First-principles data

## PbCaCd2O4 (P4/mmm)
PBE results
cell volume per atom: 15.9 Å³/atom

## moganite (silica)
r2SCAN results
calculated E_gap: 6.44 eV
experimental value: SiO2 (phase not stated): band gap = 9.1 eV (298 K)

## PbSn4S5 (I4/mmm), +2% uniaxial strain along [110], other dimensions held
MACE-MPA-0 (machine-learned potential) results
elastic strain energy: 3.471 meV/atom
stress along the uniaxial loading direction (positive for tension): 2.114 GPa

## silicon-III
r2SCAN results
remark: without LO-TO splitting
highest optical phonon frequency at Γ: 462 cm-1
experimental value: Si (diamond, Fd-3m): highest zone-centre phonon = 521 cm⁻¹ (Raman scattering)